First-principles data

| Crystal | System | Method | Remark | Trap energy ET − EV for the 0/-1 transition, referenced to the Ge valence band [eV] |
|---|---|---|---|---|
| O DB back-bonded to one Ge near GeO2/Ge(001), structure model 2 | within non-crystalline GeO2, 4.3 Å from interface no. 2 | HISS | one site in one model; one charge is only metastable; the same calculation in HSE06 missed its lab check | -0.76 |